{"compound": "triclinic AgCuGa₂Te₃Se", "space_group": "P1, triclinic", "method": "r2SCAN", "conduction-band effective mass [m0]": 0.07}
{"compound": "trigonal Ba₂SnTe₃", "space_group": "P-3m1, trigonal", "method": "r2SCAN", "conduction-band effective mass [m0]": 0.29}
{"compound": "orthorhombic Cd₂HgSSe₂", "space_group": "Cmc2₁, orthorhombic", "method": "MS1", "conduction-band effective mass [m0]": 0.06}
{"compound": "KCaBrI2", "space_group": "P21/m", "method": "r2SCAN", "conduction-band effective mass [m0]": 0.79}
{"compound": "rhombohedral CdI₂", "space_group": "R-3m, rhombohedral", "system": "2D slab, 1L nanosheet", "method": "r2SCAN+D3(BJ)", "conduction-band effective mass [m0]": 0.47}
{"compound": "monoclinic HgSb₂SeSCl₂", "space_group": "Cm, monoclinic", "method": "PBEsol", "conduction-band effective mass [m0]": 0.18}
{"compound": "hexagonal BaGa₄O₇", "space_group": "P6₃/m, hexagonal", "method": "LDA", "conduction-band effective mass [m0]": 0.30}
{"compound": "tetragonal Cd₄AsSe₂I", "space_group": "I-42m, tetragonal", "method": "HSE06", "conduction-band effective mass [m0]": 0.10}
{"compound": "In4AlGa3S6Se2", "system": "sheet", "method": "TPSS", "conduction-band effective mass [m0]": 0.24}
{"compound": "triclinic GaSe₂", "space_group": "P-1, triclinic", "system": "2D slab, layer count 4", "method": "LDA", "remark": "doubtful: the gap is so narrow that the bands may be inverted", "conduction-band effective mass [m0]": 0.23}
{"compound": "MgGa2S2Se2", "space_group": "P1", "method": "r2SCAN", "conduction-band effective mass [m0]": 0.25}
{"compound": "monoclinic NaAg₁₁Sb₄O₁₆", "space_group": "P2, monoclinic", "method": "r2SCAN", "conduction-band effective mass [m0]": 0.41}
{"compound": "orthorhombic ordered Ga₀.₄Al₀.₆As₀.₈Sb₀.₂", "space_group": "Imm2, orthorhombic", "method": "r2SCAN", "remark": "doubtful", "conduction-band effective mass [m0]": 0.12}
{"compound": "monoclinic ordered Ca₂Sn₀.₅Ge₀.₅Te₃", "space_group": "C2/m, monoclinic", "method": "r2SCAN", "remark": "doubtful", "conduction-band effective mass [m0]": 0.13}
{"compound": "CsYLuBr7", "space_group": "Amm2", "method": "AM05", "conduction-band effective mass [m0]": 0.90}
{"compound": "Hf3TiS3Se5", "space_group": "Pm", "system": "sheet, 2 layers", "method": "HISS", "conduction-band effective mass [m0]": 0.42}
{"compound": "CsRbH2BrCl3", "space_group": "C2", "method": "r2SCAN", "conduction-band effective mass [m0]": 0.42}
{"compound": "HfGeO4", "space_group": "P4/nbm", "method": "r2SCAN+D3(BJ)-ATM", "conduction-band effective mass [m0]": 1.06}
{"compound": "cubic Ba₄As₂S", "space_group": "Fd-3m, cubic", "method": "PBEsol+D3(BJ)", "conduction-band effective mass [m0]": 0.43}
{"compound": "tetragonal ordered Cs₀.₂Rb₀.₈Br", "space_group": "I4/mmm, tetragonal", "method": "vdW-DF-C09", "conduction-band effective mass [m0]": 0.37}
{"compound": "Al2GeTe", "space_group": "I-42d", "method": "SCAN", "remark": "doubtful", "conduction-band effective mass [m0]": 0.33}
{"compound": "orthorhombic BeHgS₂", "space_group": "Pmn2₁, orthorhombic", "method": "PBEsol", "conduction-band effective mass [m0]": 0.21}
{"compound": "AlInB6N6P2", "space_group": "C2", "method": "r2SCAN+D3(BJ)", "remark": "doubtful", "conduction-band effective mass [m0]": 0.85}
{"compound": "monoclinic Ca₃Y₃P₃TeS₂", "space_group": "Cm, monoclinic", "method": "AM05", "remark": "doubtful", "conduction-band effective mass [m0]": 0.31}